First-principles data

ordered Ge0.375Sn0.625 (space group Cm, #8) by GFN1-xTB (tight binding) -> volume per atom 29.6 Å^3/atom
LaAuAl3 (space group I4mm) by MACE-MPA-0 (machine-learned potential) -> formation energy -0.66 eV atom⁻¹
PdBr2 (space group C2/c), Te substituting for Br, 4.17% Te by PBE+D3(BJ) -> total spin moment per cell 1 Bohr magnetons, largest single-site spin moment (m_max) 0.310 Bohr magnetons
GaInAl2O6 (space group R3, #146) by DFT (PBE) -> theoretical bandgap energy 2.74 eV